reaction Ru(chd)(CO)3* → Ru(chd)(CO)2* + CO* on Al-terminated RuAl(100) precovered with 6.2 CH3 per nm², 1.61 nm² cell, chd: 1,3-cyclohexadiene | rev-vdW-DF2 | transition-state Ru–C bond length for the bond being broken 2.89 Å | abs(ν_imag) at the TS, rigid slab 119 cm-1 | net atomic Bader charges summed over the adsorbate in the transition state -3.14 e | zero-point vibrational energy correction to the forward reaction barrier -0.06 eV
Ru(CH2CHCH2)2* + O* → Ru(CH2CHCH2)* + CH2CHCH2O* step on the (0001) surface of Ru | rev-vdW-DF2 (remark: the saddle is only one stage's, and another may be higher; a lower path, on which other bonds change too, may exist; the barrier may be far too high, as the path may not begin at the reactant's lowest pose; DFT didn't follow the whole path) | transition-state Ru–C bond length for the bond being broken 3.17 Å | r(C···O) of the newly forming bond in the transition structure 1.95 Å | abs(ν_imag) at the TS, rigid slab 463 cm-1 | net atomic Bader charges summed over the adsorbate in the transition state -0.71 e | zero-point vibrational energy correction to the forward reaction barrier 0.06 eV